Compound & Symmetry & Case & Method & Lowest optical phonon frequency at Γ (imaginary shown as negative) [cm⁻¹] \\
\hline
Mg2Cd2S3Se & Cmmm & under biaxial strain of -2% in the (010) plane & PBEsol+D3(BJ) & 46.69 \\
NbFeSb & F-43m & - & WC & 210.8 \\
AlGaN2 & P3m1 & - & PBEsol & 181.3 \\
SiGe2C & P-4m2 & uniaxially strained by +1.5% along [100], zero transverse strain & PBE & 126.5 \\